We ran ωB97M-V/SMD//B3LYP-D4 on the breaking of the silicon-silicon bond in SiF$_3$-Si(OH)$_3$ (a molecular model of silicon) by the F⁻ ion in water (3 additional explicit H₂O, etchant at 1 mol L⁻¹, associative reaction path) (remark: this method missed its lab check) and found that its electronic energy of the first transition state relative to the separated reactants (Si-F forms) is -66.4 kJ/mol, its electronic energy of the first intermediate relative to the separated reactants (adduct) is -116.1 kJ/mol, its electronic energy of the second transition state relative to the separated reactants (Si-O forms and H transfer) is -46.7 kJ/mol, its electronic energy of the second intermediate relative to the separated reactants (adduct) is -57.6 kJ/mol, its electronic energy of the third transition state relative to the separated reactants (Si-Si breaks) is -30.1 kJ/mol and its electronic energy of the third intermediate relative to the separated reactants (with the bond broken and a new group on the center) is -62.8 kJ/mol. We ran ωB97M-V/SMD//B3LYP-D4 on the aqueous reaction of the H$_2$F$_3$⁻ ion with BF$_2$-OSi(OH)$_3$ (a model cluster for borosilicate glass) that breaks the B–O bond (3 additional explicit H₂O, etchant at 1 mol L⁻¹, associative reaction path) (remark: this method missed its lab check; no saddle was found, so a constrained structure stands in for it) and found that its electronic energy of the first transition state relative to the separated reactants (B-O forms and 2 H transfers) is -50.6 kJ/mol.